Calculated properties

crystal, symmetry, system, theory, result, measured
Ni2In-type calcium hydride, P63/mmc, started as P63/mmc, TPSS, formation enthalpy -0.61 eV/atom, "CaH2 (orthorhombic, C29 type, Pnma): formation enthalpy -45.1 kcal/mol"
tetragonal CaAl2Te4, I422, -, TASK, computed band gap 2.75 eV, -